BLYP predicts that NaAgZnSnS4 [I-4, tetragonal] has a calculated energy band gap of 0.65 eV.
rVV10 predicts that W2MoS6 [Cm, monoclinic] (+1.2% biaxial strain in the (001) plane) has a wavenumber of the lowest-lying optical phonon at the Brillouin zone centre (negative if imaginary) of 104.8 cm-1.